{"formula": "orthorhombic CrGa2O8Te", "sg": "Cmmm", "case": "under biaxial strain of +2.4% in the (001) plane", "xc": "PBEsol", "total magnetic moment per atom [μB/atom]": 0.17}
{"formula": "tetragonal Co9GaSc2", "sg": "P4/mmm", "xc": "r2SCAN", "total magnetic moment per atom [μB/atom]": 1.00}
{"formula": "tetragonal MnSe4SiTl2", "sg": "I-42m", "xc": "HISS", "total magnetic moment per atom [μB/atom]": 0.00}
{"formula": "hexagonal AgCo7", "sg": "P-6m2", "xc": "r2SCAN", "total magnetic moment per atom [μB/atom]": 1.57}